crystal; space group; case; theory; remark; volume difference from the pure host crystal per niobium atom [Å^3]
W; Im3̄m, No. 229; ordered alloy formed by replacing 1 out of every 16 W atoms with Nb, neutral W₁₅Nb supercell, space group Pm-3m; DFT-r2SCAN; good to about 1 Å³; 1.7